Computed values

## largely disordered Zn3Al on amorphous HfO2 with 4.5 O/nm² between them
r2SCAN with HSE06 band edges results
remark: a learned potential made the glass; doubtful
Schottky barrier Φ_p: 3.912 eV

## amorphous P0.9Tb0.1O2.4 on top of GaN
r2SCAN with hybrid band edges results
remark: a learned potential made the glass; 4f levels left out
valence band offset (barrier for holes): 0.846 eV